| Compound | Space group | Case | Theory | Remark | Result | expt. |
|---|---|---|---|---|---|---|
| TaNbCN | P4/mmm, no. 123 | biaxially strained by -2.4% in the (100) plane | WC | - | density of states within about 0.2 eV of the Fermi energy 0.395 states/eV per atom; average band velocity magnitude at E$_F$ 8.671 10⁵ m/s | - |
| monoclinic TaTe$_2$ | C2/m, no. 12 | biaxially strained by -0.5% in the (001) plane | r2SCAN+D3(BJ) | - | density of states within about 0.2 eV of the Fermi energy 0.353 states/eV per atom; strain energy E$_s$ 0.431 meV/atom; ⟨σ$_∥$⟩ (tension positive) -0.513 GPa | - |
| cubic LaFeO3 | Pm-3m | - | DFT (PBE) | - | density of states within about 0.2 eV of the Fermi energy 0.455 states/eV per atom; spin polarization near the Fermi level -52.41 %; maximum atom-resolved spin moment 2.626 μB | LaFeO3 (Pnma): ordered moment = 4.6 μB (for Fe) |
| LuNi5 | P6/mmm | - | LDA (VWN) | - | density of states within about 0.2 eV of the Fermi energy 1.152 states/eV per atom; spin polarization near the Fermi level -19.75 %; maximum atom-resolved spin moment 0.319 μB | - |
| SnTiS2Te2 | Pm | on the lattice of SnGeS2Te2 | DFT-LDA | - | density of states within about 0.2 eV of the Fermi energy 0.470 states/eV per atom | - |
| TiTaSiGe | Cm, no. 8 | under +5.4% shear between [001] and [010] | DFT-LDA | - | density of states within about 0.2 eV of the Fermi energy 0.507 states/eV per atom; average band velocity magnitude at E$_F$ 4.298 10⁵ m/s | - |
| HoAgS$_2$ | I4$_1$/amd, no. 141 | - | DFT (PBEsol) | doubtful | density of states within about 0.2 eV of the Fermi energy 0.644 states/eV per atom; spin polarization near the Fermi level -82.50 % | - |
| Ga$_2$Al$_2$N$_3$As | Pm, no. 6 | - | r2SCAN meta-GGA | - | density of states within about 0.2 eV of the Fermi energy 0.035 states/eV per atom | - |
| LiCaAlP$_2$ | Pmmm, no. 47 | biaxially strained by -2.25% in the (001) plane | WC | - | density of states within about 0.2 eV of the Fermi energy 0.489 states/eV per atom | - |
| CaNi$_2$ | Fd$\bar{3}$m, no. 227 | lattice fixed to that of CaPd$_2$ | DFT-LDA | - | density of states within about 0.2 eV of the Fermi energy 1.108 states/eV per atom; spin polarization near the Fermi level -12.09 %; maximum atom-resolved spin moment 0.130 μB | - |
| GeHg$_2$SnO$_5$ | P3m1, no. 156 | 4.5 GPa | r2SCAN+D3(BJ) | - | density of states within about 0.2 eV of the Fermi energy 0.158 states/eV per atom | - |
| La2TaNbN4 | P-6m2 | - | TPSS | - | density of states within about 0.2 eV of the Fermi energy 0.152 states/eV per atom | - |